{"formula": "Ti(N(CH3)2)2Cl2 adsorbed at the Si/Ti-terminated (0001) facet of Ti5Si3", "xc": "rev-vdW-DF2", "shortest titanium-titanium bond from adsorbate to surface [Å]": 2.95, "nearest-neighbour N_ads–Ti_surf distance [Å]": 2.18, "nearest-neighbour Cl_ads–Ti_surf distance [Å]": 2.44, "intra-adsorbate Ti–N bond length [Å]": 2.02, "longest intra-adsorbate C-N bond length [Å]": 1.49, "longest intra-adsorbate Ti-Cl bond length [Å]": 2.34}